{"compound": "Nb_5 cluster on 1L-WSe2", "system": "minimum-energy configuration found, non-reacted with the surface", "method": "rev-vdW-DF2", "remark": "the same calculation in r2SCAN+rVV10 missed its lab check; the program warned about an electronic state", "E_b/n relative to isolated gas-phase atoms (positive = bound) [eV]": 4.77}
{"compound": "the aqueous oxidation of the Si-H bond of Si(OSiH3)3-H (a cluster model of silicon's native oxide) by HOCl", "system": "3 further explicit waters, etchant at 1 mol/L, multistep oxidation", "method": "PBE0-D3(BJ)/SMD//B3LYP-D4", "remark": "this method missed its lab check; the change with temperature is unreliable", "log10 of the pseudo-first-order Eyring rate constant per bond in s⁻¹ at 80 °C and 1 mol/L etchant": -3.9}